Relaxed structures from a DFT study of these cases:
- bis(acetylacetonato)dicarbonylruthenium adsorbed on a full inhibitor layer of bis(dimethylamino)dimethylsilane (bound by SiMe2(NMe2)2 → SiC4H12N* + C2H6N*; 1.1 per nm²) on bare TiN(100)
- the reaction Ru(acac)2(CO)2 → C12H13O6Ru* + H* (by C-H scission, with the H going to the surface's N; Ru(acac)2(CO)2 = bis(acetylacetonato)dicarbonylruthenium) at a full inhibitor layer of bis(dimethylamino)dimethylsilane (bound by SiMe2(NMe2)2 → SiC4H12N* + C2H6N*; 1.1 per nm²) on bare TiN(100)
- the reaction [C2H6N]* + Ru(acac)2(CO)2 → [C2H6N]Ru(acac)2(CO)* + CO (Ru(acac)2(CO)2 = bis(acetylacetonato)dicarbonylruthenium) at a full inhibitor layer of bis(dimethylamino)dimethylsilane (bound by SiMe2(NMe2)2 → SiC4H12N* + C2H6N*; 1.1 per nm²) on bare TiN(100)
- bis(acetylacetonato)dicarbonylruthenium adsorbed on a full inhibitor layer of bis(dimethylamino)dimethylsilane (bound by SiMe2(NMe2)2 → SiC4H12N* + C2H6N*; 1.1 per nm²), less one molecule per cell, on bare TiN(100)
- the reaction Ru(acac)2(CO)2 → C12H13O6Ru* + H* (by C-H scission, with the H going to the surface's N; Ru(acac)2(CO)2 = bis(acetylacetonato)dicarbonylruthenium) at a full inhibitor layer of bis(dimethylamino)dimethylsilane (bound by SiMe2(NMe2)2 → SiC4H12N* + C2H6N*; 1.1 per nm²), less one molecule per cell, on bare TiN(100)

They can include metastable forms and reference structures, such as a clean host or a free molecule. Learned potentials proposed many of the starting structures, and made any amorphous part.

A slab (C24H50N84O6RuSi2Ti80), relaxed in r2SCAN+rVV10 with the first 80 atoms held:
247
Lattice="13.3585 0 0 0 13.3585 0 0 0 30" pbc="T T F"
N 0 0 6
N 6.679 0 6
Ti 4.676 0.668 6
Ti 11.355 0.668 6
N 2.672 1.336 6
N 9.351 1.336 6
Ti 0.668 2.004 6
Ti 7.347 2.004 6
N 5.343 2.672 6
N 12.023 2.672 6
Ti 3.34 3.34 6
Ti 10.019 3.34 6
N 1.336 4.008 6
N 8.015 4.008 6
Ti 6.011 4.676 6
Ti 12.691 4.676 6
N 4.008 5.343 6
N 10.687 5.343 6
Ti 2.004 6.011 6
Ti 8.683 6.011 6
N 0 6.679 6
N 6.679 6.679 6
Ti 4.676 7.347 6
Ti 11.355 7.347 6
N 2.672 8.015 6
N 9.351 8.015 6
Ti 0.668 8.683 6
Ti 7.347 8.683 6
N 5.343 9.351 6
N 12.023 9.351 6
Ti 3.34 10.019 6
Ti 10.019 10.019 6
N 1.336 10.687 6
N 8.015 10.687 6
Ti 6.011 11.355 6
Ti 12.691 11.355 6
N 4.008 12.023 6
N 10.687 12.023 6
Ti 2.004 12.691 6
Ti 8.683 12.691 6
Ti 0 0 8.112
Ti 6.679 0 8.112
N 4.676 0.668 8.112
N 11.355 0.668 8.112
Ti 2.672 1.336 8.112
Ti 9.351 1.336 8.112
N 0.668 2.004 8.112
N 7.347 2.004 8.112
Ti 5.343 2.672 8.112
Ti 12.023 2.672 8.112
N 3.34 3.34 8.112
N 10.019 3.34 8.112
Ti 1.336 4.008 8.112
Ti 8.015 4.008 8.112
N 6.011 4.676 8.112
N 12.691 4.676 8.112
Ti 4.008 5.343 8.112
Ti 10.687 5.343 8.112
N 2.004 6.011 8.112
N 8.683 6.011 8.112
Ti 0 6.679 8.112
Ti 6.679 6.679 8.112
N 4.676 7.347 8.112
N 11.355 7.347 8.112
Ti 2.672 8.015 8.112
Ti 9.351 8.015 8.112
N 0.668 8.683 8.112
N 7.347 8.683 8.112
Ti 5.343 9.351 8.112
Ti 12.023 9.351 8.112
N 3.34 10.019 8.112
N 10.019 10.019 8.112
Ti 1.336 10.687 8.112
Ti 8.015 10.687 8.112
N 6.011 11.355 8.112
N 12.691 11.355 8.112
Ti 4.008 12.023 8.112
Ti 10.687 12.023 8.112
N 2.004 12.691 8.112
N 8.683 12.691 8.112
Ti 4.694 0.66 10.234
Ti 11.39 0.656 10.206
N 2.676 1.332 10.239
N 9.362 1.337 10.236
Ti 0.662 1.986 10.225
Ti 7.332 1.989 10.225
N 5.338 2.669 10.234
N 12.023 2.674 10.237
Ti 3.331 3.33 10.227
Ti 10.023 3.356 10.227
N 1.33 4.002 10.239
N 8.012 4.007 10.229
Ti 6.006 4.668 10.219
Ti 12.686 4.692 10.25
N 4.005 5.349 10.237
N 10.689 5.343 10.237
Ti 1.993 6.005 10.233
Ti 8.707 6.017 10.223
N 0 6.679 10.23
N 6.678 6.679 10.234
Ti 11.357 7.331 10.23
Ti 4.677 7.375 10.199
N 2.67 8.017 10.233
N 9.343 8.019 10.235
Ti 0.658 8.673 10.224
Ti 7.314 8.699 10.218
N 12.025 9.357 10.237
Ti 3.379 10.016 10.223
Ti 10.027 10.011 10.218
N 1.344 10.683 10.236
N 8.018 10.688 10.234
Ti 6.008 11.351 10.229
Ti 12.7 11.384 10.208
N 4.003 12.027 10.24
N 10.682 12.026 10.237
Ti 1.979 12.704 10.213
Ti 8.663 12.7 10.226
N 6.678 13.353 10.237
N 0.002 0.002 10.252
N 5.344 9.355 10.254
Ti 2.581 1.36 12.223
Ti 9.364 1.365 12.218
Ti 12.048 2.654 12.225
Ti 5.363 2.769 12.233
Ti 8.007 4.007 12.212
Ti 3.983 5.351 12.223
Ti 0.098 6.659 12.242
Ti 6.667 6.657 12.217
Ti 2.687 8.039 12.225
Ti 9.268 8.056 12.215
Ti 12.043 9.441 12.215
Ti 1.329 10.686 12.214
Ti 8.019 10.685 12.22
Ti 3.981 11.929 12.229
Ti 10.667 12.036 12.224
N 11.348 0.671 12.348
Ti 1.348 4.012 12.278
Ti 10.627 5.232 12.309
N 4.672 7.328 12.318
N 6.013 11.361 12.349
N 2.017 12.68 12.338
Ti 6.805 13.338 12.305
N 0.665 2.001 12.363
N 7.345 2.012 12.367
N 3.346 3.333 12.368
N 10.015 3.319 12.401
N 6.006 4.687 12.4
N 12.686 4.682 12.371
N 2.02 6.026 12.386
N 8.673 6.02 12.363
N 0.664 8.694 12.379
N 7.351 8.679 12.376
N 3.333 10.018 12.37
N 10.02 10.021 12.385
N 12.684 11.347 12.364
N 8.709 12.693 12.392
Ti 5.365 9.332 12.52
Ti 13.357 13.329 12.537
N 4.661 0.668 12.655
N 11.347 7.375 12.657
Si 4.918 0.578 14.368
Si 11.398 7.091 14.359
H 0.572 6.521 14.511
N 5.274 9.15 14.521
N 0.014 13.309 14.525
N 6.613 0.056 14.641
O 1.428 4.045 14.605
N 10.668 5.478 14.651
H 3.187 8.965 14.693
H 7.422 2.003 14.837
H 12.852 1.955 14.77
H 5.298 3.074 14.758
H 12.46 4.388 14.79
H 0.826 11.392 14.797
H 3.852 11.678 14.822
H 8.69 6.21 14.872
H 7.322 9.348 14.934
H 6.133 11.358 14.86
C 13.141 7.068 15.045
H 8.572 0.679 15.079
H 3.673 2.563 15.149
H 8.881 4.47 15.105
H 4.082 7.468 15.073
H 9.396 8.46 15.069
C 4.108 8.574 15.146
H 7.851 11.77 15.054
H 2.736 13.033 15.088
C 4.717 2.247 15.187
H 10.994 3.474 15.169
H 6.693 7.725 15.22
H 0.142 8.094 15.158
C 3.776 12.71 15.196
C 7.54 1.009 15.262
C 12.749 0.997 15.29
C 11.494 4.442 15.281
C 9.347 5.448 15.284
C 6.443 8.805 15.287
H 10.902 9.345 15.256
C 0.157 12.105 15.297
C 6.824 12.098 15.258
C 10.446 8.355 15.359
H 11.667 0.824 15.459
H 12.554 11.577 15.459
C 1.641 4.298 15.716
H 6.198 5.473 15.705
H 13.102 6.612 16.038
H 5.011 2.187 16.24
H 4.062 8.809 16.221
H 7.393 1.054 16.35
H 13.215 1.114 16.283
H 6.705 12.151 16.35
H 0.587 12.307 16.292
H 4.009 12.657 16.265
H 11.643 4.628 16.354
H 9.428 5.586 16.372
H 10.468 8.081 16.42
H 6.31 9.027 16.359
H 6.873 4.281 16.82
O 4.082 4.854 16.755
C 6.375 5.255 16.759
H 1.577 9.182 16.888
H 7.04 6.003 17.19
O 2.12 6.666 17.37
Ru 2.173 4.603 17.456
C 5.068 5.179 17.492
C 2.358 2.764 17.663
O 2.467 1.63 17.805
C 1.524 8.86 17.931
C 1.264 7.383 17.986
O 0.292 4.545 18.283
H 2.502 9.07 18.37
H 0.761 9.436 18.449
C 0.133 6.909 18.663
C 13.07 5.579 18.764
H 11.143 4.668 18.86
C 5.049 5.417 18.873
H 12.862 7.65 19.136
H 5.99 5.703 19.321
O 2.765 4.977 19.397
C 11.799 5.263 19.5
C 3.949 5.314 19.729
H 11.276 6.16 19.825
H 12.035 4.647 20.37
C 4.119 5.614 21.19
H 5.135 5.915 21.437
H 3.424 6.406 21.475
H 3.85 4.73 21.772

A slab (C24H50N84O6RuSi2Ti80), relaxed in r2SCAN+rVV10 with the first 80 atoms held:
247
Lattice="13.3585 0 0 0 13.3585 0 0 0 30" pbc="T T F"
N 0 0 6
N 6.679 0 6
Ti 4.676 0.668 6
Ti 11.355 0.668 6
N 2.672 1.336 6
N 9.351 1.336 6
Ti 0.668 2.004 6
Ti 7.347 2.004 6
N 5.343 2.672 6
N 12.023 2.672 6
Ti 3.34 3.34 6
Ti 10.019 3.34 6
N 1.336 4.008 6
N 8.015 4.008 6
Ti 6.011 4.676 6
Ti 12.691 4.676 6
N 4.008 5.343 6
N 10.687 5.343 6
Ti 2.004 6.011 6
Ti 8.683 6.011 6
N 0 6.679 6
N 6.679 6.679 6
Ti 4.676 7.347 6
Ti 11.355 7.347 6
N 2.672 8.015 6
N 9.351 8.015 6
Ti 0.668 8.683 6
Ti 7.347 8.683 6
N 5.343 9.351 6
N 12.023 9.351 6
Ti 3.34 10.019 6
Ti 10.019 10.019 6
N 1.336 10.687 6
N 8.015 10.687 6
Ti 6.011 11.355 6
Ti 12.691 11.355 6
N 4.008 12.023 6
N 10.687 12.023 6
Ti 2.004 12.691 6
Ti 8.683 12.691 6
Ti 0 0 8.112
Ti 6.679 0 8.112
N 4.676 0.668 8.112
N 11.355 0.668 8.112
Ti 2.672 1.336 8.112
Ti 9.351 1.336 8.112
N 0.668 2.004 8.112
N 7.347 2.004 8.112
Ti 5.343 2.672 8.112
Ti 12.023 2.672 8.112
N 3.34 3.34 8.112
N 10.019 3.34 8.112
Ti 1.336 4.008 8.112
Ti 8.015 4.008 8.112
N 6.011 4.676 8.112
N 12.691 4.676 8.112
Ti 4.008 5.343 8.112
Ti 10.687 5.343 8.112
N 2.004 6.011 8.112
N 8.683 6.011 8.112
Ti 0 6.679 8.112
Ti 6.679 6.679 8.112
N 4.676 7.347 8.112
N 11.355 7.347 8.112
Ti 2.672 8.015 8.112
Ti 9.351 8.015 8.112
N 0.668 8.683 8.112
N 7.347 8.683 8.112
Ti 5.343 9.351 8.112
Ti 12.023 9.351 8.112
N 3.34 10.019 8.112
N 10.019 10.019 8.112
Ti 1.336 10.687 8.112
Ti 8.015 10.687 8.112
N 6.011 11.355 8.112
N 12.691 11.355 8.112
Ti 4.008 12.023 8.112
Ti 10.687 12.023 8.112
N 2.004 12.691 8.112
N 8.683 12.691 8.112
Ti 4.693 0.66 10.234
Ti 11.39 0.657 10.206
N 2.676 1.333 10.238
N 9.362 1.338 10.236
Ti 0.662 1.985 10.225
Ti 7.332 1.989 10.224
N 5.338 2.669 10.235
N 12.023 2.674 10.237
Ti 3.331 3.33 10.226
Ti 10.023 3.356 10.227
N 1.33 4.002 10.24
N 8.012 4.007 10.229
Ti 6.006 4.669 10.218
Ti 12.685 4.692 10.25
N 4.005 5.349 10.237
N 10.689 5.343 10.237
Ti 1.993 6.006 10.232
Ti 8.707 6.017 10.223
N 0.001 6.679 10.229
N 6.678 6.679 10.234
Ti 11.357 7.331 10.232
Ti 4.677 7.374 10.199
N 2.671 8.018 10.233
N 9.343 8.02 10.235
Ti 0.657 8.673 10.224
Ti 7.314 8.699 10.218
N 12.025 9.357 10.237
Ti 3.38 10.017 10.224
Ti 10.027 10.011 10.218
N 1.344 10.683 10.236
N 8.018 10.688 10.234
Ti 6.008 11.352 10.23
Ti 12.701 11.385 10.208
N 4.003 12.027 10.239
N 10.683 12.026 10.237
Ti 1.981 12.704 10.214
Ti 8.663 12.7 10.226
N 6.678 13.353 10.237
N 0.002 0.002 10.252
N 5.344 9.355 10.254
Ti 2.582 1.361 12.223
Ti 9.364 1.365 12.218
Ti 12.048 2.654 12.225
Ti 5.361 2.768 12.231
Ti 8.006 4.007 12.213
Ti 3.984 5.351 12.223
Ti 0.098 6.66 12.242
Ti 6.667 6.656 12.217
Ti 2.688 8.04 12.225
Ti 9.268 8.057 12.215
Ti 12.043 9.441 12.215
Ti 1.328 10.686 12.213
Ti 8.019 10.686 12.22
Ti 3.981 11.928 12.231
Ti 10.667 12.037 12.224
N 11.348 0.672 12.348
Ti 1.348 4.012 12.276
Ti 10.626 5.232 12.309
N 4.671 7.327 12.318
N 6.013 11.362 12.348
N 2.017 12.68 12.337
Ti 6.806 13.341 12.305
N 0.665 2.002 12.363
N 7.345 2.012 12.367
N 3.346 3.333 12.369
N 10.015 3.32 12.402
N 6.006 4.686 12.402
N 12.686 4.682 12.372
N 2.02 6.026 12.385
N 8.672 6.021 12.363
N 0.664 8.694 12.378
N 7.351 8.679 12.376
N 3.333 10.018 12.37
N 10.02 10.021 12.385
N 12.685 11.348 12.365
N 8.709 12.693 12.393
Ti 5.367 9.331 12.521
Ti 0 13.329 12.537
N 4.661 0.67 12.656
N 11.346 7.375 12.654
Si 4.908 0.551 14.369
Si 11.401 7.092 14.356
H 0.576 6.52 14.502
N 5.281 9.152 14.52
N 0.012 13.313 14.525
N 6.61 0.057 14.641
O 1.429 4.053 14.617
N 10.667 5.482 14.651
H 3.193 8.97 14.686
H 7.379 2.02 14.845
H 12.856 1.962 14.763
H 5.217 3.044 14.81
H 12.456 4.386 14.792
H 0.804 11.388 14.803
H 3.877 11.617 14.767
H 8.691 6.218 14.867
H 7.333 9.326 14.921
H 6.164 11.352 14.857
C 13.146 7.066 15.039
H 8.557 0.72 15.08
H 8.879 4.479 15.11
H 4.088 7.484 15.108
H 9.407 8.469 15.075
H 7.877 11.791 15.052
H 2.744 12.952 15.075
C 4.655 2.195 15.222
H 3.603 2.481 15.175
H 10.987 3.478 15.176
H 0.147 8.091 15.155
C 4.113 8.591 15.153
C 3.789 12.639 15.165
C 7.519 1.026 15.265
C 12.751 1.006 15.287
C 11.491 4.445 15.284
C 9.347 5.457 15.284
H 6.672 7.726 15.269
C 6.446 8.813 15.295
H 10.917 9.349 15.252
C 0.146 12.111 15.303
C 6.844 12.102 15.257
C 10.458 8.361 15.359
H 11.669 0.837 15.457
H 12.538 11.595 15.472
C 1.64 4.322 15.725
H 6.212 5.394 15.7
H 13.107 6.606 16.03
H 4.061 8.854 16.221
H 4.034 12.559 16.23
H 13.218 1.126 16.279
H 4.939 2.123 16.277
H 6.723 12.15 16.348
H 0.582 12.313 16.295
H 7.372 1.064 16.353
H 11.641 4.634 16.356
H 9.428 5.602 16.371
H 10.485 8.088 16.421
H 6.32 9.078 16.36
O 4.082 4.864 16.758
C 6.385 5.215 16.762
H 1.611 9.223 16.829
H 6.887 4.247 16.864
H 7.046 5.981 17.167
O 2.136 6.711 17.351
Ru 2.169 4.647 17.462
C 5.075 5.167 17.494
C 2.325 2.809 17.7
O 2.393 1.675 17.864
C 1.549 8.917 17.876
C 1.282 7.443 17.954
O 0.286 4.618 18.288
H 2.524 9.133 18.32
H 0.783 9.505 18.379
C 0.148 6.987 18.638
H 11.128 4.792 18.847
C 13.073 5.663 18.755
C 5.062 5.407 18.874
H 12.883 7.741 19.099
H 6.011 5.668 19.322
O 2.765 5.043 19.398
C 11.797 5.368 19.491
C 3.958 5.348 19.728
H 11.293 6.273 19.822
H 12.019 4.74 20.356
C 4.131 5.676 21.183
H 3.56 6.579 21.413
H 5.173 5.835 21.452
H 3.712 4.872 21.789

A slab (C24H50N84O6RuSi2Ti80), relaxed in r2SCAN+rVV10 with the first 80 atoms held:
247
Lattice="13.3585 0 0 0 13.3585 0 0 0 30" pbc="T T F"
N 0 0 6
N 6.679 0 6
Ti 4.676 0.668 6
Ti 11.355 0.668 6
N 2.672 1.336 6
N 9.351 1.336 6
Ti 0.668 2.004 6
Ti 7.347 2.004 6
N 5.343 2.672 6
N 12.023 2.672 6
Ti 3.34 3.34 6
Ti 10.019 3.34 6
N 1.336 4.008 6
N 8.015 4.008 6
Ti 6.011 4.676 6
Ti 12.691 4.676 6
N 4.008 5.343 6
N 10.687 5.343 6
Ti 2.004 6.011 6
Ti 8.683 6.011 6
N 0 6.679 6
N 6.679 6.679 6
Ti 4.676 7.347 6
Ti 11.355 7.347 6
N 2.672 8.015 6
N 9.351 8.015 6
Ti 0.668 8.683 6
Ti 7.347 8.683 6
N 5.343 9.351 6
N 12.023 9.351 6
Ti 3.34 10.019 6
Ti 10.019 10.019 6
N 1.336 10.687 6
N 8.015 10.687 6
Ti 6.011 11.355 6
Ti 12.691 11.355 6
N 4.008 12.023 6
N 10.687 12.023 6
Ti 2.004 12.691 6
Ti 8.683 12.691 6
Ti 0 0 8.112
Ti 6.679 0 8.112
N 4.676 0.668 8.112
N 11.355 0.668 8.112
Ti 2.672 1.336 8.112
Ti 9.351 1.336 8.112
N 0.668 2.004 8.112
N 7.347 2.004 8.112
Ti 5.343 2.672 8.112
Ti 12.023 2.672 8.112
N 3.34 3.34 8.112
N 10.019 3.34 8.112
Ti 1.336 4.008 8.112
Ti 8.015 4.008 8.112
N 6.011 4.676 8.112
N 12.691 4.676 8.112
Ti 4.008 5.343 8.112
Ti 10.687 5.343 8.112
N 2.004 6.011 8.112
N 8.683 6.011 8.112
Ti 0 6.679 8.112
Ti 6.679 6.679 8.112
N 4.676 7.347 8.112
N 11.355 7.347 8.112
Ti 2.672 8.015 8.112
Ti 9.351 8.015 8.112
N 0.668 8.683 8.112
N 7.347 8.683 8.112
Ti 5.343 9.351 8.112
Ti 12.023 9.351 8.112
N 3.34 10.019 8.112
N 10.019 10.019 8.112
Ti 1.336 10.687 8.112
Ti 8.015 10.687 8.112
N 6.011 11.355 8.112
N 12.691 11.355 8.112
Ti 4.008 12.023 8.112
Ti 10.687 12.023 8.112
N 2.004 12.691 8.112
N 8.683 12.691 8.112
Ti 4.685 0.661 10.19
Ti 11.377 0.658 10.19
N 2.683 1.337 10.245
N 9.361 1.34 10.213
Ti 0.681 1.999 10.24
Ti 7.337 1.989 10.22
N 5.337 2.664 10.25
N 12.025 2.673 10.231
Ti 3.33 3.331 10.224
Ti 10.029 3.363 10.215
N 8.013 4.01 10.228
Ti 5.984 4.673 10.235
Ti 12.687 4.688 10.246
N 10.689 5.348 10.244
Ti 2.009 5.99 10.226
Ti 8.705 6.016 10.215
N 0.002 6.681 10.229
N 6.677 6.677 10.235
Ti 11.353 7.335 10.207
Ti 4.672 7.358 10.202
N 2.669 8.021 10.23
N 9.341 8.018 10.233
Ti 0.658 8.681 10.216
Ti 7.308 8.694 10.217
N 12.024 9.351 10.232
Ti 3.383 10.024 10.224
Ti 10.028 10.01 10.213
N 1.346 10.69 10.246
N 8.017 10.682 10.226
Ti 6.006 11.354 10.222
Ti 12.696 11.37 10.218
N 10.685 12.022 10.217
Ti 8.669 12.691 10.21
N 6.677 13.354 10.226
N 0.001 0.002 10.266
N 1.332 4.004 10.279
N 4.005 5.342 10.253
N 5.342 9.352 10.253
N 4.008 12.03 10.251
Ti 1.997 12.715 10.252
Ti 9.361 1.367 12.191
Ti 5.476 2.713 12.236
Ti 12.031 2.658 12.23
Ti 8.023 4.022 12.208
Ti 0.081 6.678 12.232
Ti 6.679 6.651 12.221
Ti 2.666 8.064 12.21
Ti 9.271 8.054 12.209
Ti 12.049 9.443 12.214
Ti 1.333 10.706 12.231
Ti 8.022 10.678 12.21
Ti 10.664 12.019 12.211
N 11.336 0.66 12.266
Ti 2.548 1.276 12.278
N 0.638 1.991 12.348
Ti 10.634 5.242 12.325
Ti 3.999 5.425 12.304
N 1.993 6.046 12.314
N 8.674 6.024 12.346
N 4.664 7.333 12.338
N 6.026 11.358 12.328
Ti 4.006 11.936 12.256
N 8.722 12.683 12.35
Ti 6.824 13.317 12.287
N 7.377 2.004 12.363
N 3.358 3.291 12.426
N 10.015 3.324 12.391
Ti 1.232 4.038 12.412
N 6.018 4.67 12.397
N 12.662 4.691 12.382
N 0.667 8.702 12.377
N 7.354 8.676 12.376
N 3.342 10.029 12.367
N 10.019 10.017 12.374
N 12.678 11.352 12.378
N 2.002 12.675 12.412
Ti 13.288 13.333 12.384
Ti 5.373 9.318 12.523
N 11.346 7.4 12.673
N 4.748 0.659 12.785
H 3.426 3.481 13.442
H 3.137 6.04 14.244
H 10.886 1.376 14.41
O 1.357 4.078 14.414
Si 11.443 7.145 14.384
Si 5.139 0.46 14.483
O 2.517 1.458 14.451
H 0.464 6.186 14.527
N 5.314 9.175 14.524
H 10.832 12.459 14.45
N 6.87 13.295 14.589
H 12.412 2.285 14.699
N 10.605 5.602 14.693
H 3.247 9.476 14.731
H 6.533 11.196 14.74
H 8.858 0.557 14.841
H 7.685 1.888 14.8
H 8.677 6.489 14.806
H 4.591 11.425 14.814
N 12.588 0.206 14.859
C 3.378 5.208 14.904
H 0.369 7.912 14.943
H 7.357 8.834 14.856
H 8.233 11.721 14.861
C 11.805 1.425 15.005
H 5.604 2.891 14.978
H 12.343 4.419 15.03
C 13.202 6.959 15.001
H 12.224 11.496 15.019
C 7.852 0.873 15.148
H 8.723 4.756 15.133
H 9.635 8.766 15.1
C 7.195 11.966 15.129
H 3.134 12.375 15.11
C 11.705 12.444 15.141
C 1.847 0.911 15.228
C 4.073 8.97 15.236
C 4.217 12.371 15.229
C 2.283 4.409 15.275
C 9.262 5.702 15.279
H 6.31 7.486 15.347
H 3.818 7.899 15.337
C 6.387 8.593 15.293
H 11.243 9.441 15.29
H 10.79 3.65 15.414
C 11.352 4.584 15.449
C 10.66 8.518 15.389
C 5.132 2.043 15.494
H 4.113 5.44 15.667
H 4.145 2.385 15.798
H 11.509 1.618 16.045
H 13.171 6.649 16.05
H 1.43 9.295 16.148
H 11.247 12.49 16.14
H 7.833 0.861 16.246
H 7.134 11.96 16.226
H 6.381 8.95 16.337
H 4.124 9.375 16.261
O 0.937 11.688 16.344
H 4.422 12.307 16.304
H 5.72 1.879 16.402
H 9.316 5.894 16.358
Ru 0.693 0.388 16.483
H 11.462 4.865 16.506
H 10.653 8.247 16.45
O 0.313 2.453 16.643
C 2.151 3.99 16.656
C 1.101 9.503 17.163
C 0.53 10.888 17.248
C 1.216 3.18 17.256
H 2.83 4.494 17.335
H 0.393 8.745 17.494
C 2.056 0.37 17.793
H 1.982 9.447 17.81
O 12.536 0.113 17.893
C 13.001 11.175 18.295
O 2.953 0.257 18.499
C 12.348 12.39 18.533
C 1.123 3.179 18.764
H 12.757 10.351 18.951
H 0.879 2.183 19.135
H 0.29 3.828 19.054
H 10.339 12.698 19.149
H 2.028 3.546 19.248
C 11.303 12.467 19.61
H 11.216 11.543 20.176
H 11.538 13.293 20.283
